DFT results

| compound | space group | case | functional | one-dimensional root-mean-square displacement of nitrogen at 298 K from r2SCAN [Å] |
|---|---|---|---|---|
| cubic ZnGa₂₆N₂₇ (zinc gallium nitride) | F-43m | element: N | r2SCAN, harmonic | 0.063 |